Simulation summary

compound, case, theory, remark, "shortest interfacial Al–Rh bond, adsorbate Al to surface Rh [Å]", nearest-neighbor distance from adsorbate Al to surface Al [Å], "shortest interfacial H–Al bond, adsorbate H to surface Al [Å]", "shortest interfacial H–Rh bond, adsorbate H to surface Rh [Å]", Al-N bond length of the adsorbed species [Å], C-N bond length of the adsorbed species [Å]
AlH3(N(CH3)3) adsorbed on Al/Rh-terminated RhAl(110) precovered with 5.9 Cl per nm², 1.01 nm² cell, rev-vdW-DF2, "the layer rearranges into a higher form than its reference, and a lower one may exist", 2.48, 2.59, 1.83, 1.67, 2.00, 1.50